First-principles data

Within r2SCAN+rVV10, vacancy-compensated Gd-doped ZrO<sub>2</sub> (monoclinic, P21/c) with 18.8% Gd on cation sites and 4.69% vacancies on O sites (fully relaxed Zr<sub>26</sub>Gd<sub>6</sub>O<sub>61</sub> supercell, one special quasi-random structure) is found to have a monoclinic angle β of 98.3 degrees and an average volume per cation of 36.24 Å^3.
Within transition-state theory on r2SCAN+rVV10, the reaction AsH3(g) → AsH2* + H* (dissociative adsorption) at the two atoms of one dimer (bare Si and bare Si) on clean Si(001)-2×1 with a lateral cell of four dimers (1.18 nm² simulation cell) (remark: this method missed its lab check on barriers) is found to have a base-10 logarithm of the rate constant (s⁻¹) at 1000 °C, with the adsorbed state as the initial state of 10.6.
Within LAK on r2SCAN geometries, a Zn atom (bonded to 4 O; 3.54 Å from the defect) at an O vacancy (charge +2; the missing O was bonded to 2 In and 1 Zn; nearest metals In at 2.0 Å, In at 2.1 Å, Zn at 2.3 Å, Ga at 3.1 Å and Zn at 3.2 Å) in reduced-density amorphous InGaZnO<sub>4</sub> (ρ = 5.24 g cm⁻³) (remark: such values missed their lab check; a learned potential made the glass; includes a lasting rearrangement of the glass) is found to have an electric quadrupole interaction constant C_Q(⁶⁷Zn) of 21.0 MHz.
an unsupported (011) nanosheet comprising 12 cationic layers of orthorhombic Pca21-HfO<sub>2</sub> (polarization along the c axis, (1×2) surface cell, 1 O²⁻ added to the positive side and 1 removed from the negative side per 74 Å²) was studied in one-shot HSE06 on r2SCAN+rVV10 orbitals and geometries (remark: not checked against measurements), where its γ<sub>surf</sub> (mean of both faces) equals 1.6 J/m2, its E − E(bulk monoclinic P21/c) equals 381.2 meV per cation, its energy of the uncleaved crystal above the bulk monoclinic phase (space group P21/c) equals 71.9 meV per cation, its formation energy per surface charge pair, referenced to the bare film (negative values are favorable) equals -3.287 eV and its ionisation potential shift relative to the clean slab (measured from the bulk valence band maximum, averaged over the two faces) equals -0.25 eV.
the gas-phase reaction AlEtCl2 → AlEtCl + Cl was studied in a collision-limit estimate on r2SCAN-D4//PBE0-D3(BJ) (remark: not checked against measurements), where its log10 of the upper limit to the high-pressure-limit rate constant (s⁻¹) at 200 °C equals -36.5, its log10 of the upper limit to the high-pressure-limit rate constant (s⁻¹) at 300 °C equals -27.1 and its log10 of the upper limit to the high-pressure-limit rate constant (s⁻¹) at 400 °C equals -20.5.
PH adsorbed on Al-terminated θ-CuAl2(001) was studied in r2SCAN+rVV10//rev-vdW-DF2 (remark: the same calculation in rev-vdW-DF2 missed its lab check), where its formation energy relative to PH<sub>3</sub>(g) and H<sub>2</sub>(g) equals -1.35 eV.
the reaction HCN(g) + e⁻ → N⁺(g) + CH⁻(g) + e⁻ (parent molecule: hydrogen cyanide) was studied in CCSD(T)//ωB97X-D3(BJ) (remark: not checked against measurements), where its thermodynamic energy threshold E<sub>thr</sub> at 0 K equals 22.81 eV.
Within scalar-relativistic r2SCAN, an isolated neutral Co–Cd atom pair (lowest-energy electronic state found) is found to have an energy difference ΔE between the second-lowest and lowest electronic configurations found at a separation of 2.2 Å of 0.16 eV and an energy difference ΔE between the second-lowest and lowest electronic configurations found at a separation of 2.4 Å of 0.11 eV.
Within ωB97X-D3(BJ), the gas-phase ligand exchange MoO2Br2 + SiCl4 → MoO2BrCl + SiBrCl3 is found to have an entropy of reaction at 298 K and 1 bar of 18.5 J/(mol K) and a zero-point energy difference (products minus reactants) of -0.3 kJ mol⁻¹.
N on O's site in a stack of amorphous HfO2 and amorphous SiO2 between TiN(001) electrodes with 1.7 more O per nm² (distance 2.0 Å to the electrode's outermost atomic plane, interface 1 with amorphous HfO<sub>2</sub>, bonds to 2 Hf + 1 Ti, 8.6×10¹³ cm⁻²) was studied in PBEsol (remark: one site in one model), where its number of electrons the electrode gains from the defect, from Bader analysis equals -0.31 and its Bader charge of the N atom equals -1.50 e.
One H2O molecule in amorphous SiOCN containing 11 atomic percent hydrogen (modeled as Si<sub>40</sub>O<sub>40</sub>N<sub>18</sub>C<sub>10</sub>H<sub>14</sub>) (at rest in the deepest energy well of a single cell, centered 1.99 Å from the closest atom of the undisturbed matrix, with a closest contact of 1.83 Å between H and N) was studied in r2SCAN+rVV10 (remark: the glass is a bond-switching model; for the intact gas, which may also react with the glass), where its net charge of the molecule from Bader analysis equals -0.01 e, its max. bond length (molecule) equals 0.990 Å, its max. glass-atom displacement equals 0.32 Å and its strain energy of the glass network equals 0.08 eV.
Within ωB97M-V//ωB97X-D3(BJ), the electron-attachment-induced fragmentation of vapor-phase SiFClBrI into SiFClI⁻ and neutral Br (remark: not checked against measurements) is found to have a thermodynamic energy threshold E<sub>thr</sub> at 0 K of 0.80 eV.
gaseous Mo(tBu)Cl5 (name: (tert-butyl)pentachloromolybdenum) was studied in ωB97M-V//ωB97X-D3(BJ) (remark: not checked against measurements; spin-contaminated; lacks the spin-orbit correction), where its anion VDE (rearranged anion structure) equals 2.70 eV.
Within RPBE, interstitial O at the B20 CoSi(001)/N-terminated TiN(111) interface (1 solute per 1.15 nm², 6:15 surface unit cell match, twist angle 0°, TiN strain 1.5% and -2.4%) (remark: the same calculation in r2SCAN missed its lab check; an idealized interface, with no sites tried inside the TiN; the host has moments that may be an artifact; the interface was relaxed in a higher electronic state) is found to have a ΔW<sub>sep</sub> per solute atom (Rice-Wang), solute on the TiN fracture surface, negative for embrittlement of 0.67 eV.
YNi4Si (Cmmm) ((100) top surface, current in that plane and perpendicular to [001], single crystal with fully diffuse surfaces, with the a axis shorter than b) was studied in r2SCAN + a Boltzmann size-effect model (remark: not checked against measurements; its bulk resistivity comes from a calculation that missed its lab check), where its ρ(295 K) of a square wire, w = h = 5 nm equals 29.1 μΩ cm, its ρ(295 K) of a square wire, w = h = 10 nm equals 20.3 μΩ cm and its ρ(295 K) of a square wire, w = h = 20 nm equals 15.8 μΩ cm.
the gas-phase dissociation Fe(CO)4(SMe2)⁺ → Fe(CO)4⁺ + Me2S was studied in ωB97M-V//ωB97X-D3(BJ) (remark: not checked against measurements; far from the other functionals; the double hybrid and the other functionals disagree; a ground state's spin is unsure), where its dissociation energy D_0 equals 1.56 eV.
Al on Si's site next to a vacancy of N in β-Si3N4 (P63/m) (charge -1, spin 1/2, on the N site with 3 Si at a mean 1.73 Å, about Cs symmetry, nucleus: Si with 3 N at 1.75 to 1.76 Å, 3.02 Å from the atom with the most spin) was studied in PBEsol on HSE06 geometries (remark: the isotropic part lacks core polarization), where its isotropic HFCC of ²⁹Si equals -535 MHz and its anisotropic ²⁹Si hyperfine constant b (A∥ = a + 2b) equals -27.8 MHz.
The (100) surface plane of monoclinic AlCu (C2/m) (outer planes as cut: Cu/AlCu/Cu/Al at depths of 0.0/1.1/2.2/2.3 Å, axes: 12.1 × 4.1 × 6.9 Å) was studied in optB88-vdW//rev-vdW-DF2 (remark: not checked against measurements), where its γ<sub>surf</sub> (at mid-range chemical potentials) equals 1.9 J/m2.
Ag at the coincidence interface of Cu(111) with two sheets of graphene (one solute atom per 0.66 nm², matched at 12:13 surface cells, rotated by 16.1°, graphene strained by -1.5% and -1.5%) was studied in rev-vdW-DF2 (remark: the same calculation in r2SCAN missed its lab check; an idealized interface, with no sites tried inside the graphene), where its Δ(2γ_int) per solute atom in the Rice-Wang model, solute on the Cu fracture surface (negative = embrittling) equals -0.02 eV.
Mg at the Σ5 (210)[001] symmetric tilt grain boundary in bcc Mo (one solute atom per 0.89 nm²) was studied in PBEsol (remark: only its sign in r2SCAN was checked against measurements), where its solute-induced change in the work of separation per solute atom in the Rice-Wang model, solute staying where cleavage leaves it (negative = embrittling) equals -0.81 eV.
The A step (close-packed, with a square microfacet) on the (111) surface of Al3Sc (L12 structure, unreconstructed, one layer high, from the vicinal (112) surface with terraces 6.7 Å wide, second lowest-energy edge termination in PBEsol at midway chemical potentials, whose least coordinated atom is Al with 7 neighbours, with 0.33 fewer Sc atoms per period than the crystal and its terraces would have, for the Al atom with 9 neighbours within 3.46 Å) was studied in PBEsol, where its displacement u<sub>⊥</sub> from the bulk lattice site (normal to the vicinal plane, positive outwards) equals 0.14 Å and its mean bond-length relaxation (d − d<sub>bulk</sub>)/d<sub>bulk</sub> equals 0.9 %.
Within transition-state theory on rev-vdW-DF2//r2SCAN+rVV10, the reaction [C2H5O]* + MoOCl4 → Cl* + [C2H5O]MoOCl3 at a full inhibitor layer of ethanol (bound by EtOH + OH* → C2H5O* + H2O; 3.4 per nm²) on amorphous SiO<sub>2</sub> with 4.1 OH per 100 Å² of surface (supercell area 1.45 nm², p<sub>gas</sub> = 10 Pa) (remark: not checked against measurements; an unconfirmed saddle; one patch of a glass that a learned potential made; the slab has a lower form; with estimated vibrations) is found to have an Arrhenius activation energy referenced to the adsorbed state at 400 °C of 1.00 eV, a log10 of the surface reaction rate constant relative to the adsorbed state, k in s⁻¹, T = 400 °C of 4.3, a log k<sub>b</sub> (base 10, backward reaction, s⁻¹) at 400 °C of 5.9 and a lg of the reactive collision probability at the surface at 400 °C of -9.1.
Within harmonic transition-state theory on optB88-vdW//rev-vdW-DF2, the reaction Ru(tmm)(CO)2* → Ru(tmm)(CO)* + CO* on Ru/Si-terminated CsCl-type RuSi(110) (tmm: trimethylenemethane) (remark: the same calculation in rev-vdW-DF2 missed its lab check on barriers) is found to have a log10 k<sub>fwd</sub> (s⁻¹) at 200 °C of 9.3, a log10 k<sub>fwd</sub> (s⁻¹) at 300 °C of 10.0, a log10 k<sub>fwd</sub> (s⁻¹) at 400 °C of 10.4 and a log10 of the site-normalized backward rate constant in s⁻¹ at unit coverages, 300 °C of 7.1.
Within ωB97M-V//ωB97X-D3(BJ), gaseous CH3OCH2CH2OCH2 (remark: not checked against measurements) is found to have an AEA of 0.12 eV.